crystal; space group; method; V/N [A^3/atom]
monoclinic Cd3Sn3S4Se2; No. 12; PBEsol; 22.7